Computed values

Q: What does linear response in r²SCAN give for Ni₂Sc₅ in C2/c?
A: The electron-phonon coupling constant λ (r2SCAN) is 0.69.

Q: What does linear response in r²SCAN give for Ta6Zn7 in R-3m?
A: The electron-phonon coupling constant λ (r2SCAN) is 0.27.

Task: estimate the linear response in r²SCAN result for Re₂YSiC in Pnma.
Answer: electron-phonon coupling constant λ (r2SCAN) 0.32

Q: What does linear response in r²SCAN give for AuSb₃ in R-3m?
A: The electron-phonon coupling constant λ (r2SCAN) is 1.04.